{"formula": "an O vacancy near the interface of amorphous ZrO2 on amorphous SiO2", "case": "2.0 Å into the amorphous ZrO2 from interface 1, total charge +1, reaction: H in the O vacancy → the vacancy + H on a nearby anion", "xc": "HSE06", "remark": "one path at one site in one model; not checked against measurements", "ΔE‡ (forward) [eV]": 2.77}
{"formula": "freestanding (001)-oriented HfO2 thin film 4 cation layers thick, cut from the ferroelectric orthorhombic Pca2_1 phase", "case": "polar axis along c, 2 H2O adsorbed on each surface per 26 Å² cell", "xc": "PBEsol on r2SCAN+rVV10 geometries", "remark": "the same calculation in r2SCAN+rVV10 missed its lab check; includes the effect of the field from its faces' net charge; it may have no barrier to the lower form; rough, as the bare film leaves this phase; only metastable", "binding energy per adsorbed H2O relative to the pristine film (negative for favorable binding) [eV]": -1.351}
{"formula": "H-occupied O vacancy in amorphous In-Zn oxide with In:Zn = 1:1", "case": "averaged over sites", "xc": "r²SCAN", "remark": "a learned potential made the glass; not checked against measurements; in r2SCAN it would probably ionise first at some sites", "minimum one-step migration barrier of H from a metal cation to a lattice oxygen, giving OH, in the +1 charge state [eV]": 1.19}
{"formula": "amorphous SiO2 with 4.1 OH per nm²", "case": "(cyclopentadienyl)trimethoxohafnium adsorbed on a full inhibitor layer of (dimethylamino)trimethylsilane (bound by SiMe3(NMe2) + H* → SiC3H9* + C2H7N; 2.8 per nm²), 1.45 nm² cell", "xc": "transition-state theory on optB88-vdW//r2SCAN+rVV10", "remark": "not checked against measurements; one patch of a glass that a learned potential made; the slab has a lower form; with estimated vibrations", "Ea(molecular desorption, 250 °C) in the Arrhenius rate law [eV]": 0.86, "lg(k_des/s⁻¹), molecular desorption, T = 150 °C": 8.1, "lg(k_des/s⁻¹), molecular desorption, T = 250 °C": 10.1, "lg(k_des/s⁻¹), molecular desorption, T = 350 °C": 11.4}
{"formula": "reaction of HF with Ga(OH)2(H2O)–SbH2 (model compound for GaSb) that cleaves the Ga–Sb linkage in aqueous solution", "case": "pathway with the entering group first bound to the metal, at 1 M etchant with 3 more explicit waters", "xc": "ωB97M-V/C-PCM//B3LYP-D4", "remark": "this method missed its lab check; includes the metal's uptake of water; the metal may hold too few waters", "relative Gibbs energy of the pre-reactive complex (25 °C, separated reactants as zero) [kJ/mol]": -4.6, "Gibbs energy of the first transition state relative to the separated reactants (Ga-F forms, Ga-O breaks and 3 H transfers, 25 °C) [kJ/mol]": 17.8, "ΔG of the first intermediate (bond unbroken, new non-aqua ligand on the metal) vs. separated reactants at 25 °C [kJ/mol]": -40.6, "free energy of the second transition state (Ga–Sb bond breaking) relative to the isolated reactants at 25 °C [kJ/mol]": 73.5, "Gibbs energy of the second intermediate relative to the separated reactants (with the bond broken and a new group other than water on the metal, 25 °C) [kJ/mol]": 69.7, "ΔG‡ for H transfer via TS3 measured from the separated reactants at 25 °C [kJ/mol]": 72.6}
{"formula": "bulk Ge (Fd-3m) containing Sb_Ge defects at a site fraction of 1.85% (8.1×10²⁰ cm⁻³)", "case": "periodically doped with neutral impurities, r2SCAN cell parameters from before doping, excluding SOC, CB edge read at the L point", "xc": "LAK on r2SCAN geometries", "remark": "the same calculation in HSE06 missed its lab check", "calculated change in the gap between the host-like VBM and CBM on doping [eV]": -0.009}
{"formula": "gas-phase reaction Ir(allyl)(CO)2 → Ir(allyl)(CO) + CO", "xc": "r2SCAN-D4//PBE0-D3(BJ)", "remark": "not checked against measurements", "BDE at 298 K [kJ/mol]": 268.9}
{"formula": "gas-phase dissociation Si(iPr)Cl2 → Si(iPr)Cl + Cl", "xc": "CCSD(T)//ωB97X-D3(BJ)", "remark": "not checked against measurements", "BDE(0 K) [eV]": 3.36}
{"formula": "clean Si(001)-2×1", "case": "reaction Ge2H6(g) → Ge2H5* + H* (dissociative adsorption) at neighbouring atoms of two dimers in one row (bare Si and bare Si), 2.36 nm² cell", "xc": "transition-state theory on r2SCAN+rVV10", "remark": "this method missed its lab check on barriers", "log10 of the number of barrier crossings per second per free site from the gas at 1 Torr, 600 °C": 3.8, "log10 of the number of barrier crossings per second per free site from the gas at 1 Torr, 800 °C": 3.3, "log10 of the number of barrier crossings per second per free site from the gas at 1 Torr, 1000 °C": 3.0, "log10[k(400 °C)/s⁻¹], starting from the adsorbed state": 10.8, "log10[k(600 °C)/s⁻¹], starting from the adsorbed state": 11.0, "log10[k(800 °C)/s⁻¹], starting from the adsorbed state": 11.1}
{"formula": "clean ruthenium (0001) surface", "case": "reaction Ru(dmbd)(CO)3 → C9H9O3Ru* + H* (by C-H scission; Ru(dmbd)(CO)3 = tricarbonyl(2,3-dimethylbutadiene)ruthenium) at a full inhibitor layer of trimethoxy(propyl)silane (bound by Si(nPr)(OMe)3 → SiC6H15O3* + ½ H2; 1.9 per nm²), 1.57 nm² surface unit cell, gas-phase pressure of 10 Pa", "xc": "transition-state theory on rev-vdW-DF2//r2SCAN+rVV10", "remark": "not checked against measurements; an unconfirmed saddle; assumes that the H is carried off; the inhibitors move aside, over an unknown barrier; with estimated vibrations", "base-10 logarithm of the per-site net rate in s⁻¹ at 150 °C, assuming no competing reactions": -16.4, "base-10 logarithm of the per-site net rate in s⁻¹ at 250 °C, assuming no competing reactions": -13.8, "base-10 logarithm of the per-site net rate in s⁻¹ at 350 °C, assuming no competing reactions": -12.0}
{"formula": "N2 on Ru/Si-terminated RuSi(110) (CsCl prototype)", "xc": "rev-vdW-DF2", "ΔZPVE on adsorption [eV]": 0.06, "q_Bader(ads) [e]": -0.20, "ΔWF on adsorption, 0.97 nm² per adsorbate [eV]": 0.01, "highest harmonic vibrational frequency of the adsorbate [1/cm]": 2165}
{"formula": "Ni5Al3", "sg": "Cmmm", "case": "upper face (110), I along [001], single grain, diffuse surfaces (p = 0), lattice parameters with a less than b", "xc": "r2SCAN + a Boltzmann size-effect model", "remark": "not checked against measurements; its bulk resistivity comes from a calculation that missed its lab check", "ρ_film (5 nm, 295 K) [micro-ohm cm]": 21.2, "ρ_film (10 nm, 295 K) [micro-ohm cm]": 16.2, "ρ_film (20 nm, 295 K) [micro-ohm cm]": 13.5}